First-principles data

## Al5InGa2Sb4As4 in P1
DFT-HSE06 results
Al5Ga3Sb4As4–Al5In3Sb4As4 mixing energy (Cm endmembers as reference): 5.286 meV/atom

## Li4Zn2SiGeS8 in C2
DFT-r2SCAN results
harmonic mean of the directional hole effective masses: 0.723 m₀
median of the energy distribution of optical transitions: 7.194 eV

## Pd6S in P-31c, neutral Pd-on-S antisite, 42-atom cell
DFT-r2SCAN results
N(E) within ~0.4 eV of E_F: 0.715 states/eV per atom

## Zn5S2SeTe2 in Cm, neutral S vacancy (site 1 of 2), relative to the pure elements, supercell of 30 atoms
PET-OMAD-S (machine-learned potential) results
E_f: 3.56 eV

## Al7As2Sb5 in P1, neutral Sb vacancy (site 4 of 5), cell size N_atoms = 42
DFT-HSE06 results
remark: doubtful
total spin moment per cell: 0.500 μB
largest atomic spin magnetic moment: 0.033 μB

## MgIr4(1 1 0) slab in I4/m, 17.2 Å thin film
DFT-PBEsol results
surface formation energy: 3.41 J m⁻²

## KLiCdO2 in C2/m
SevenNet-l3i5 (machine-learned potential) results
Voigt–Reuss–Hill shear modulus: 19.10 GPa
E_VRH: 50.53 GPa
ω_max(Γ) of the simulation cell: 487.5 cm⁻¹
VRH Poisson's ratio: 0.323
longitudinal acoustic velocity (polycrystalline average): 4.318 km/s
S-wave velocity of the polycrystalline material: 2.207 km/s

## Ge6S3Se2Te in Cm
DFT-PBEsol results
a-axis length: 12.89 Å
b lattice parameter: 3.880 Å
lattice constant c: 11.25 Å

## PtZn3 in I4/mmm
DFT-r2SCAN results
N(E) within ~0.2 eV of E_F: 0.269 states/eV per atom

## Hf2ZrIrAu2Al3 in Amm2
DFT-HSE06 results
N(E) within ~0.4 eV of E_F: 0.404 states/eV per atom

## ZrTiO4 in P-421m, (100) surface, 4.7 Å film
DFT-PBEsol results
E_vac − E_CBM: 4.09 eV

## GaAl5N3P3 in P3m1, Sn-on-P substitution (next to 4 Al), sublattice concentration 1/12
DFT-PBEsol results
remark: doubtful
total spin moment per cell: 0.317 μB
largest atomic spin magnetic moment: 0.046 μB